Relaxed structures from a DFT study of Si on Hf's site near the interface of monoclinic HfO2(001) on amorphous SiO2

They can include metastable forms and reference structures, such as a clean host or a free molecule. Learned potentials proposed many of the starting structures, and made any amorphous part.

A periodic cell (Hf99O356Si79, charge -1, net moment 1 μB), relaxed in HSE06:
534
Lattice="11.5873 11.5557 0 -11.3424 11.5557 0 0 0 26.6217" pbc="T T T"
O -0.959 1.829 0.11
O 0.531 4.082 0.054
O 2.872 8.645 0.072
O -3.524 8.84 0.106
O 7.944 8.837 0.101
O -8.003 11.329 0.096
O 3.458 11.327 0.086
O -0.84 13.385 0.108
O 0.65 15.639 0.055
O 3.002 20.203 0.092
O 1.165 6.736 0.191
O 1.304 18.294 0.212
O -5.17 15.713 0.313
O 6.285 15.711 0.308
O -1.826 5.298 0.523
O 0.588 9.311 0.502
O -8.557 13.86 0.514
O 2.906 13.858 0.508
O -1.703 16.855 0.521
O 0.714 20.868 0.516
O -3.882 11.819 0.617
O 7.584 11.819 0.617
O 5.447 7.034 0.745
Hf -5.773 11.414 0.693
Hf 5.695 11.409 0.686
O -6.013 7.026 0.759
Hf 3.54 6.79 0.954
Hf -1.465 9.019 0.972
Hf 3.666 18.342 0.959
Hf -1.342 20.574 0.979
Hf 0.79 2.238 1.231
Hf 0.911 13.792 1.225
Hf -3.703 4.49 1.251
Hf -3.574 16.044 1.262
Hf -2.218 12.35 1.412
Hf 9.25 12.349 1.411
Hf -6.602 14.756 1.401
Hf 4.857 14.752 1.394
Hf 2.411 10.101 1.542
Hf 0.134 5.591 1.584
Hf -9.052 10.105 1.557
Hf 0.255 17.145 1.59
Hf -4.642 7.993 1.68
Hf 6.823 7.987 1.673
O 3.639 4.91 1.761
O -10.139 11.876 1.78
O 1.327 11.878 1.774
O -3.018 14.243 1.823
O 8.441 14.245 1.812
O 3.747 16.46 1.76
O -5.6 9.737 1.892
O 5.869 9.736 1.884
O -0.837 7.355 1.996
O -0.709 18.91 2.004
O -1.334 10.693 2.392
O 10.132 10.694 2.397
O -5.865 13.005 2.362
O 5.601 13.007 2.358
O 0.915 3.785 2.545
O -3.717 6.169 2.462
O 3.291 8.37 2.539
O 1.04 15.335 2.543
O -3.593 17.729 2.46
O -8.173 8.361 2.567
O -0.634 1.751 2.744
O -2.846 8.671 2.719
O 8.62 8.671 2.715
O -0.512 13.303 2.74
O 1.7 6.284 2.781
O -7.599 10.967 2.784
O 3.867 10.968 2.773
O -5.029 15.571 2.832
O 6.431 15.576 2.825
O 1.81 17.828 2.817
O -1.123 5.128 3.236
O -7.791 14.415 3.227
O 3.674 14.409 3.227
O -1.011 16.671 3.225
O 1.254 9.748 3.256
O -3.196 12.113 3.282
O 8.271 12.117 3.281
O 1.378 21.298 3.269
O -5.573 7.584 3.49
O 5.884 7.579 3.478
Hf 2.633 4.634 3.696
Hf -1.963 6.976 3.712
Hf 4.844 9.351 3.739
Hf -11.119 11.564 3.659
Hf 0.348 11.558 3.652
Hf -4.188 13.851 3.704
Hf 7.277 13.851 3.692
Hf 2.752 16.175 3.698
Hf -1.847 18.527 3.714
Hf -6.621 9.355 3.751
Hf -7.367 12.62 4.037
Hf 4.105 12.609 4.031
Hf 1.776 7.934 4.117
Hf -2.796 10.303 4.1
Hf 8.671 10.302 4.102
Hf 1.897 19.492 4.133
Hf -0.59 3.364 4.174
Hf -5.139 5.691 4.179
Hf -0.475 14.911 4.162
Hf -5.027 17.249 4.193
O -9.397 12.346 4.411
O 2.071 12.34 4.413
O -2.6 3.047 4.501
O 4.33 5.373 4.497
O -0.238 7.587 4.549
O -4.805 10.029 4.465
O 6.661 10.028 4.459
O -2.47 14.584 4.516
O 4.454 16.947 4.479
O -0.107 19.112 4.562
O -0.917 10.566 5.037
O 10.553 10.561 5.042
O -5.475 12.869 5.033
O 5.99 12.882 5.028
O 1.332 3.646 5.105
O -3.238 5.941 5.117
O 3.63 8.263 5.108
O 1.443 15.194 5.1
O -3.109 17.484 5.109
O -7.814 8.255 5.158
O -0.299 1.473 5.337
O 4.389 10.715 5.347
O -0.172 13.025 5.337
O 2.062 6.102 5.356
O -2.504 8.396 5.376
O -7.081 10.725 5.351
O -4.715 15.327 5.388
O 6.74 15.341 5.382
O 2.202 17.634 5.41
O -2.376 19.945 5.364
O 1.375 8.971 5.918
O -3.182 11.312 5.917
O 8.289 11.311 5.914
O -7.738 13.61 5.906
O 3.729 13.599 5.902
O 1.493 20.531 5.914
O -0.954 4.364 5.971
O -5.498 6.603 6.047
O 5.978 6.596 6.039
O -0.83 15.941 5.955
Hf 1.601 1.742 6.295
Hf -2.959 4.06 6.34
Hf -0.592 8.628 6.339
Hf 6.298 10.948 6.309
Hf -5.182 10.977 6.298
Hf 1.734 13.284 6.287
Hf -0.483 20.173 6.342
Hf 3.919 6.368 6.409
Hf -2.851 15.621 6.354
Hf 4.061 17.918 6.376
Hf 3.149 9.628 6.73
Hf -8.353 9.659 6.748
Hf -1.44 11.988 6.699
Hf 10.036 11.976 6.71
Hf -6.023 14.33 6.74
Hf 5.453 14.31 6.715
Hf 0.836 5.086 6.798
Hf -3.758 7.363 6.79
Hf 0.908 16.62 6.786
Hf -3.648 18.917 6.798
O -9.32 11.446 7.047
O -4.736 9.137 7.109
O 6.767 9.151 7.118
O 2.135 11.434 7.056
O -2.354 13.8 7.141
O 9.097 13.793 7.125
O 4.501 16.094 7.136
O 4.475 4.561 7.175
O -0.181 6.847 7.207
O -0.008 18.412 7.231
O 4.145 8.03 7.624
O -0.588 10.296 7.637
O -0.46 21.832 7.636
O 1.624 3.315 7.722
O -5.126 12.613 7.662
O 6.343 12.612 7.652
O 1.786 14.907 7.71
O -2.871 5.672 7.768
O -7.454 7.963 7.765
O -2.751 17.219 7.762
O 2.47 5.806 7.899
O -6.671 10.524 7.934
O 4.781 10.54 7.926
O 0.096 1.27 7.951
O -2.109 8.207 8.049
O 0.223 12.861 7.95
O -4.29 15.18 8.003
O 7.159 15.193 7.986
O 2.584 17.472 8.035
O -1.965 19.747 8.028
O 1.948 9.279 8.513
O -2.524 11.64 8.504
O 8.952 11.638 8.512
O 4.42 13.997 8.535
O 2.13 20.848 8.5
O -7.063 14.002 8.55
O -0.174 16.264 8.611
O -0.257 4.752 8.66
O -4.792 7.036 8.675
O 6.694 7.042 8.677
Hf -5.792 8.812 8.941
Hf -10.382 11.104 8.875
Hf 1.069 11.168 8.871
Hf -3.431 13.439 8.909
Hf 8.042 13.43 8.895
Hf 3.326 4.277 8.986
Hf -1.245 6.506 9.038
Hf 5.614 8.771 8.964
Hf 3.454 15.759 8.968
Hf -1.108 18.067 9.06
Hf 9.361 9.826 9.349
Hf -2.093 9.865 9.345
Hf 4.838 12.144 9.278
Hf -6.643 12.173 9.284
Hf 0.177 2.891 9.368
Hf -4.362 5.203 9.429
Hf 0.285 14.465 9.381
Hf -4.238 16.775 9.451
Hf 2.614 19.108 9.452
Si 2.016 8.027 9.599
O 2.823 11.834 9.645
O -4.064 9.525 9.742
O 7.385 9.533 9.728
O -8.633 11.788 9.67
O 0.511 7.36 9.838
O -1.822 2.442 9.86
O -1.694 13.975 9.888
O 5.223 16.45 9.862
O -6.218 16.48 9.858
O 0.657 18.651 9.921
O -0.229 10.172 10.203
O 6.724 12.414 10.245
O -0.095 21.672 10.197
O 2.014 3.126 10.303
O -4.757 12.402 10.254
O 2.148 14.745 10.303
O -2.498 5.354 10.364
O -7.035 7.734 10.387
O -2.346 16.914 10.383
O 0.46 0.972 10.54
O -6.318 10.223 10.518
O 5.136 10.298 10.495
O -3.996 14.838 10.536
O 7.462 14.853 10.526
O 4.715 7.807 10.611
O 0.596 12.564 10.551
O 2.962 17.156 10.635
O 2.887 5.449 10.711
O -1.651 19.456 10.726
O -1.767 7.849 10.79
O 2.092 8.889 11.034
O 8.969 10.95 11.131
O -2.502 10.969 11.13
O -7.022 13.158 11.081
O 4.446 13.177 11.066
O 2.234 20.386 11.102
O -0.203 3.859 11.261
O -0.086 15.428 11.257
O -4.747 6.121 11.521
Hf 2.464 12.745 11.524
Hf -9.022 12.753 11.516
O -4.575 17.607 11.533
Hf -2.233 3.627 11.571
Hf 4.69 5.989 11.595
Hf 7.066 10.445 11.581
Hf -4.406 10.463 11.606
Hf -2.129 15.191 11.586
Hf 4.83 17.481 11.621
Hf 0.231 19.797 11.703
Hf 0.03 8.261 11.796
Hf 10.754 11.52 11.824
Hf -0.721 11.571 11.823
Hf -5.216 13.77 11.801
Hf 6.259 13.757 11.782
Hf 3.918 9.428 11.895
Hf -7.613 9.466 11.896
Hf 1.597 4.539 12.035
Hf 1.681 16.143 12.028
O 3.006 11.096 12.305
Hf -3.082 7.024 12.416
O -3.927 8.769 12.394
O 7.534 8.76 12.386
O -8.441 11.132 12.359
Hf -2.944 18.576 12.386
O 1.436 6.919 12.535
O -6.332 15.387 12.527
O 5.136 15.412 12.488
O 1.587 18.424 12.568
O -0.494 9.871 12.727
O -0.325 21.383 12.709
O -1.708 13.206 12.814
O 9.758 13.189 12.794
O 2.666 14.439 12.843
O 2.546 2.851 12.866
O -4.141 12.229 12.884
O 7.316 12.226 12.872
O -7.461 7.706 12.996
O -3.726 14.628 13.047
O 7.75 14.627 13.032
O -2.101 4.968 13.06
O 3.929 7.759 13.083
O -6.004 10.489 13.094
O 5.451 10.494 13.079
O -10.657 12.197 13.147
O -1.983 16.488 13.098
O 0.805 12.197 13.159
O -0.853 18.618 13.175
O 3.255 5.409 13.292
O -1.001 7.105 13.268
O 3.413 16.943 13.267
Si 4.122 14.66 13.534
Si 2.654 6.882 13.6
O -6.564 13.125 13.626
O 4.898 13.15 13.593
Si 8.368 13.252 13.632
Si -7.339 14.629 13.558
Si 2.838 18.433 13.584
O 0.491 4.821 13.659
Si -3.101 13.262 13.652
O 0.606 16.33 13.656
Si -0.876 5.578 13.949
Si -0.746 17.133 13.936
Si -6.307 11.582 14.247
Si 5.146 11.603 14.22
O 1.547 9.8 14.278
O 1.724 21.365 14.269
O -3.434 6.906 14.39
O -3.263 18.476 14.374
Si -10.64 11.269 14.457
Si 0.789 11.268 14.471
O 3.895 11.067 15.046
O 4.024 15.073 15.048
O 2.197 7.37 15.082
O -7.528 11.012 15.099
O -0.717 11.024 15.073
O 10.789 11.008 15.064
O -7.475 15.046 15.069
O 2.426 18.951 15.064
O -3.158 13.237 15.276
O 8.307 13.223 15.257
O -5.2 11.78 15.397
O 6.239 11.793 15.382
O -1.096 5.324 15.54
O -0.918 16.934 15.54
Si 1.73 20.34 15.534
Si 1.576 8.787 15.555
O -2.518 9.089 15.568
O 8.959 9.104 15.582
O 1.603 11.935 15.727
O -9.823 11.952 15.703
Si -3.25 7.643 15.79
Si -3.113 19.206 15.78
O 0.183 20.182 15.949
O 0.044 8.679 16.036
Si -1.15 9.786 16.033
Si -0.987 21.316 16.013
Si -4.463 12.93 16.239
Si 7.002 12.929 16.222
Si -8.572 11.107 16.305
Si 2.886 11.112 16.286
O -4.7 7.845 16.449
O 6.772 7.843 16.427
O -5.365 14.275 16.444
O 6.115 14.283 16.439
Si -6.756 15.121 16.494
Si 4.724 15.13 16.485
O -9.031 9.585 16.687
O 2.468 9.579 16.665
O 4.763 5.14 16.787
O 4.893 16.704 16.79
O -2.436 6.868 16.988
O -2.31 18.432 16.988
Si -1.223 5.81 17.071
Si -1.08 17.395 17.074
O 0.154 6.513 17.547
O 10.26 10.313 17.512
O -1.313 10.36 17.517
O -7.828 14.514 17.528
O 3.642 14.512 17.501
O -7.953 11.867 17.576
O 3.522 11.867 17.552
O 0.278 18.116 17.581
O -6.896 7.704 17.675
O 4.57 7.694 17.656
O -4.145 12.331 17.707
O 7.326 12.318 17.683
Si -5.389 8.315 17.809
Si 6.076 8.306 17.787
Si 4.195 6.137 17.932
O -5.148 9.899 17.896
O 6.302 9.893 17.875
Si 4.321 17.698 17.938
O 2.618 5.985 18.138
O 2.743 17.54 18.134
O -1.463 4.659 18.229
O -1.314 16.227 18.219
Si -8.288 13.236 18.378
Si 3.191 13.234 18.358
O 1.48 1.699 18.702
Si -4.446 11.09 18.733
Si 7.03 11.073 18.705
O 1.619 13.255 18.693
Si 1.189 6.352 18.765
Si 1.326 17.923 18.782
Si -1.43 10.605 19.09
Si 10.065 10.576 19.076
O -4.819 7.696 19.208
O 6.646 7.693 19.19
O 4.971 5.657 19.263
O 5.095 17.213 19.269
O -3.02 10.715 19.421
O 8.465 10.673 19.358
O -0.614 11.941 19.458
O 10.846 11.927 19.465
O 1.296 7.716 19.605
O 1.462 19.276 19.634
Si -0.764 4.372 19.695
O 0.642 5.175 19.726
O -7.398 13.28 19.708
O 4.095 13.272 19.678
Si -0.628 15.936 19.69
O 0.776 16.743 19.737
Si 0.372 1.462 19.861
O -0.731 9.396 19.915
O -5.541 11.395 19.876
O 5.961 11.393 19.869
Si 0.509 13.024 19.851
O -0.592 20.936 19.932
O -0.455 2.828 20.009
O -0.31 14.394 20.001
Si -5.331 6.431 20.068
Si 6.135 6.432 20.058
O -4.092 5.45 20.328
O -3.969 17.007 20.32
O 1.812 10.118 20.441
Si 0.713 8.918 20.482
O -9.646 10.127 20.464
Si 0.854 20.472 20.504
Si -6.54 12.35 20.698
Si 4.941 12.339 20.677
O -1.679 4.861 20.937
O -1.555 16.416 20.926
O 1.313 12.55 21.197
O -10.166 12.554 21.211
O -6.008 6.826 21.493
O 5.459 6.83 21.484
O 3.803 11.533 21.538
O -5.521 13.284 21.514
O 5.943 13.279 21.51
Si -3.146 5.012 21.56
Si -9.274 11.238 21.597
Si 2.198 11.226 21.573
O -7.671 11.55 21.574
Si -3.021 16.57 21.551
O 0.542 8.475 22.035
O -6.118 15.762 21.995
O 5.344 15.757 21.995
O 7.865 15.147 22.148
O -3.597 15.151 22.146
O 0.681 20.028 22.055
Si -5.099 14.564 22.378
Si 6.363 14.558 22.375
Si 5.031 5.71 22.572
Si 5.15 17.26 22.577
O -3.18 6.192 22.691
O -3.053 17.751 22.681
O -9.755 10.604 23.029
O 1.718 10.594 23.006
O 3.539 5.834 23.109
O 3.658 17.386 23.113
Si 0.741 9.326 23.395
Si 0.867 20.882 23.414
O -5.467 5.841 23.861
O -0.693 9.815 23.929
O -5.281 14.032 23.904
O 6.18 14.026 23.901
O -5.341 17.406 23.855
O -0.572 21.359 23.944
Si -4.074 6.611 23.994
Si -3.945 18.174 23.984
O 7.121 8.18 24.243
O -4.352 8.173 24.255
O 10.269 12.247 24.334
O -1.207 12.252 24.331
O -0.226 2.976 24.423
O 1.706 4.666 24.358
O -0.108 14.534 24.422
O 1.83 16.221 24.365
O -3.184 10.409 24.49
O 8.283 10.417 24.493
Si 3.212 5.173 24.562
O 1.325 8.404 24.583
O -7.806 12.99 24.594
O 3.655 12.989 24.587
Si 3.336 16.728 24.568
O 1.457 19.963 24.601
O -0.756 5.49 24.757
Si -1.657 10.761 24.795
Si 9.811 10.76 24.802
O -0.629 17.052 24.758
Si -6.532 13.99 24.906
Si 4.93 13.986 24.902
O -7.198 15.448 24.922
O 4.267 15.446 24.924
Si 0.332 4.351 25.068
Si 0.453 15.908 25.07
Si -0.361 1.604 25.215
Si -0.245 13.16 25.212
O -3.316 6.028 25.303
Si -4.19 9.418 25.298
Si 7.278 9.419 25.294
O -3.187 17.594 25.293
O 3.436 6.212 25.714
O -5.516 10.205 25.72
O 5.95 10.205 25.714
O -10.202 12.626 25.674
O 1.258 12.626 25.669
O 3.566 17.768 25.718
Si -1.777 6.211 25.776
Si -1.652 17.77 25.776
O -1.325 7.719 26.001
Si -8.569 12.655 25.987
Si 2.891 12.653 25.98
O -1.19 19.274 26.01
Si 1.374 8.216 26.182
Si 1.503 19.775 26.2
O -1.489 10.755 26.408
O 9.977 10.756 26.416
O -6.128 13.393 26.374
O 5.334 13.388 26.37
